First-principles data

formula	system	functional	remark	result
an extra H atom in amorphous Ru80P20	in one cell, at the most stable site, with nearby atoms Ru 1.74, Ru 1.83, Ru 2.11 Å away, without zero-point energy	PBEsol on rescaled r²SCAN geometries	the same calculation in r2SCAN missed its lab check on diffusion barriers; a learned potential made the glass	solution energy per atom at the most stable site relative to H2 gas -0.30 eV
additional S atom in a-WN	in one cell, at the most stable site, with nearby atoms W 2.50, W 2.52, W 2.53, W 2.59, N 2.63, W 2.65, N 2.70, W 2.77, N 2.80 Å away, without zero-point energy	RPBE on rescaled r²SCAN geometries	not checked against measurements; a learned potential made the glass	solution energy per atom at the most stable site relative to triplet S2 gas -0.85 eV
additional C atom in a-Ta50C25N25	avg. over cells, w/o ZPE	DFT-r2SCAN	not checked against measurements; a most stable site has a host atom moved to another place, and a lower one may have been missed; a learned potential made the glass	per-atom solution energy at the ground-state site, relative to diamond -0.44 eV
additional S atom in a-Ta2N	in one cell, at the most stable site, with nearby atoms Ta 2.38, Ta 2.39, Ta 2.41, Ta 2.47, Ta 2.53, Ta 2.62, Ta 2.93 Å away, without zero-point energy	DFT-r2SCAN	not checked against measurements; a most stable site has a host atom moved to another place, and a lower one may have been missed; a learned potential made the glass	solution energy per atom at the most stable site relative to triplet S2 gas -2.49 eV
additional Cl atom in a-W64B20N16	in one cell, at the most stable site, with nearby atoms W 2.45, W 2.49, W 2.66, W 2.73, N 2.77, N 2.81, N 2.81, N 2.82, W 2.93, W 3.09 Å away, without zero-point energy	DFT-r2SCAN	not checked against measurements; a most stable site has a host atom moved to another place, and a lower one may have been missed; a learned potential made the glass	solution energy per atom at the most stable site relative to Cl2 gas 0.69 eV
an extra H atom in amorphous W2C	in one cell, at the most stable site, with nearby atoms W 2.04, W 2.05, W 2.12, W 2.12, W 2.18 Å away, without zero-point energy	DFT-r2SCAN	not checked against measurements; a learned potential made the glass	solution energy per atom at the most stable site relative to H2 gas 0.02 eV
an extra F atom in amorphous Ru37Ta37N26	in one cell, at the most stable site, with nearby atoms Ta 2.21, Ta 2.22, N 2.53, Ta 2.55 Å away, without zero-point energy	RPBE on rescaled r²SCAN geometries	not checked against measurements; a learned potential made the glass	solution energy per atom at the most stable site relative to F2 gas -3.52 eV
additional Cl atom in a-TaC	in one cell, at the most stable site, with nearby atoms Ta 2.57, Ta 2.57, Ta 2.60, Ta 2.61, C 2.84, C 2.90 Å away, without zero-point energy	PBEsol on rescaled r²SCAN geometries	not checked against measurements; the glass itself settled at a site, which makes this unsure; a most stable site has a host atom moved to another place, and a lower one may have been missed; a learned potential made the glass	solution energy per atom at the most stable site relative to Cl2 gas -0.85 eV